First-principles data

Q: What does r2SCAN+rVV10 give for thulium-doped Hf₀.₅Zr₀.₅O₂ in the polar Pca2_1 phase, Tm on 12.5% of cation sites with compensating V_O on 3.12% of O sites (stress-free, one quasi-random Hf14Zr14Tm4O62 cell, single domain, axis 1 the long one and 3 along the polarization as counted from fluorite)?
A: The clamped-ion elastic stiffness C33 is 426 GPa.